Simulation summary

BaSr2FeO5, (010) film, thickness t ≈ 12 Å (ordered-cell indices), Se substitution at the outermost O sites
functional: DFT-HSE06
largest local magnetic moment (spin contribution): 4.045 μB

hexagonal gallium(III) phosphide, Se_Ga, 1 in every 24 substituted
functional: DFT-HSE06
total spin magnetic moment of the cell: 1 μB
largest local magnetic moment (spin contribution): 0.219 μB

rinneite K3NaFeCl6, Cs_K, 1 in every 12 substituted
functional: DFT-r2SCAN
lattice parameter a: 12.09 angstrom
cell length c: 13.81 angstrom
average of the 8 shortest interatomic distances from the doping site: 3.381 angstrom
change in average atomic volume: 2.106 %

PtNi5Ga2 (I4/mmm)
functional: r2SCAN+rVV10
near-Fermi-level density of states (DOS, window half-width ≈ 0.4 eV): 0.625 states/eV per atom
degree of spin polarisation around E_F: -52.61 %
largest local magnetic moment (spin contribution): 0.474 μB

ScTiIrNi (F-43m), (110) surface, 4.4 Å film
functional: rMS-RPBEl
near-Fermi-level density of states (DOS, window half-width ≈ 0.2 eV): 0.945 states/eV per atom

NbRuN (P4/nmm)
functional: PET-OMat-S (machine-learned potential)
volume: 12.3 Å^3/atom

Sc6CN2, (100) film, slab thickness of about 14 Å, surface indexed in the ordered cell
functional: DFT-r2SCAN
near-Fermi-level density of states (DOS, window half-width ≈ 0.2 eV): 0.648 states/eV per atom

ScZrIrAg (F-43m), neutral Ag_Zr, 32-atom host supercell, chemical potentials taken from the elemental phases
functional: DFT-HSE06
remark: doubtful: it includes the strain energy of another functional's geometry
defect formation energy: 0.63 eV

MgVO3 (Cmcm), Ge_Mg, 1 in every 8 substituted
functional: DFT (LDA)
total spin magnetic moment of the cell: 8 μB
largest local magnetic moment (spin contribution): 1.141 μB

BaRuP (P4/nmm), (100) surface plane, 4.0 Å thick film
functional: HSEsol+SOC
remark: doubtful
near-Fermi-level density of states (DOS, window half-width ≈ 0.2 eV): 0.773 states/eV per atom

monoclinic WO3 (P21/c), Sc substituting for W (site 1 of 2), 1 in 8
functional: DFT-HSE06
remark: doubtful
total spin magnetic moment of the cell: 1 μB

BeZnSe2 (Pmn21), (100) surface plane, 9.5 Å thick film
functional: DFT-HSE06
theoretical min. direct gap: 3.316 eV

Co5Pd3 (I4/mmm)
functional: PET-OMat-S (machine-learned potential)
formation enthalpy: 0.08 eV per atom

Pd3Cu (P63/mmc), (0001) surface plane, 8.9 Å thick film
functional: DFT-HSE06
remark: doubtful: it includes the strain energy of another functional's geometry
E_surf: 1.24 J/m2

Mo3VSe3Te5 (P3m1), neutral vanadium-on-Mo antisite defect (site 2 of 3), 36-atom host supercell, chemical potentials taken from the elemental phases
functional: r2SCAN+rVV10
remark: doubtful: it includes the strain energy of another functional's geometry
defect formation energy: -0.16 eV

Ag2TeS (Cmc21), (100) surface plane, 6.7 Å thick film
functional: r2SCAN+rVV10
E_vac − E_VBM: 4.94 eV

Nb2MoCo (P4/mmm)
functional: SCAN+rVV10
near-Fermi-level density of states (DOS, window half-width ≈ 0.2 eV): 0.519 states/eV per atom
avg. Fermi velocity v_F: 4.372 10⁵ m/s
degree of spin polarisation around E_F: 48.97 %
largest local magnetic moment (spin contribution): 1.541 μB

Au7Zn (Fm-3m), Al_Zn, 1 in every 4 substituted
functional: DFT-r2SCAN
lattice parameter a: 8.185 angstrom
average of the 12 shortest interatomic distances from the doping site: 2.885 angstrom
change in average atomic volume: -0.043 %

La2AlSi (Pmc21), As substituting for Si, 1 in 8
functional: DFT-r2SCAN
lattice parameter a: 4.156 angstrom
length of lattice vector b: 6.152 angstrom
cell length c: 8.623 angstrom
average of the 2 shortest interatomic distances from the doping site: 2.668 angstrom
change in average atomic volume: -0.111 %

CaZn3Ge2 (C2/m), (110) surface plane, 7.8 Å thick film
functional: r2SCAN-L
E_vac − E_F: 3.18 eV

ScPd7P2 (I4/mmm)
functional: r2SCAN+rVV10
near-Fermi-level density of states (DOS, window half-width ≈ 0.4 eV): 0.352 states/eV per atom

Mg3CrPt12 (P4/mmm)
functional: DFT-PBEsol
near-Fermi-level density of states (DOS, window half-width ≈ 0.4 eV): 0.823 states/eV per atom
degree of spin polarisation around E_F: 16.32 %
largest local magnetic moment (spin contribution): 2.232 μB

Ni2InSn (Pmm2), neutral V_In (next to 2 In, 6 Ni and 1 Sn), supercell size: 24 atoms
functional: MS1
near-Fermi-level density of states (DOS, window half-width ≈ 0.4 eV): 0.523 states/eV per atom

Y2CI2 (P-3m1), sheet, 1L
functional: r2SCAN+rVV10
harmonic mean of the directional hole effective masses: 0.363 m₀

Sc2AsS (R-3m), (11-20) surface plane, 3.7 Å thick film
functional: r2SCAN+D3(BJ)-ATM
near-Fermi-level density of states (DOS, window half-width ≈ 0.2 eV): 0.646 states/eV per atom

Ca4OCl6 (P63mc)
functional: DFT (LDA)
theoretical widest DOS gap near the Fermi level E_F: 5.327 eV
theoretical electronic gap between occupied and empty levels: 5.327 eV

Ti3RhPt2 (P4/mmm), (101) surface plane, 10.9 Å thick film
functional: DFT-PBEsol
E_vac − E_F: 4.46 eV

Mo3As (Pm-3n)
functional: SevenNet-0 (machine-learned potential)
polycrystalline longitudinal sound velocity: 5.497 km s⁻¹
transverse sound velocity v_t of the polycrystalline aggregate: 2.398 km s⁻¹
θ_D from elastic constants: 325.2 K

PbS2 (lead(IV) sulfide) (Pnnm), (100) surface plane, 10.8 Å thick film
functional: MS2
E_vac − E_VBM: 4.60 eV

Fe7Co (P-6m2), (11-20) surface plane, 6.1 Å thick film
functional: DFT-HSE06
near-Fermi-level density of states (DOS, window half-width ≈ 0.2 eV): 0.255 states/eV per atom
degree of spin polarisation around E_F: -26.44 %
largest local magnetic moment (spin contribution): 3.170 μB

Y2CF2 (P-3m1), (11-20) surface plane, 10.9 Å thick film
functional: HSE03+SOC
electron affinity χ: 1.63 eV

BaAg2GeS4 (I222), (001) surface plane, 8.0 Å thick film
functional: HSE12
electron affinity χ: 3.04 eV